Simulation summary

gaseous YCl3(NMe3)⁺, doublet, in loosely held pieces, cation of: trichloro(trimethylamine)yttrium / ωB97X-D3(BJ) / d_min(Y–Cl) 2.420 Å / interatomic distance d(Y-N) 4.102 Å